Computed values

Formula, Case, Functional, Remark, Si 2p core-level shift relative to the mean binding energy inside defect-free Si [eV]
SiO2/Si(110) stack, Si atom (bonded to 4 O at 1.57 to 1.74 Å; 2.3 Å from the defect's centre; 2.3 Å into the amorphous SiO2 from the interface) at interstitial H (charge +1; 1.2 Å into the amorphous SiO2 from the interface) in a stack, HSE06 ΔSCF, atoms' shifts narrowly missed their lab check; one small model of the interface; the frozen core made Si's shifts 12% too large in test molecules; includes this model's interface dipole, 4.85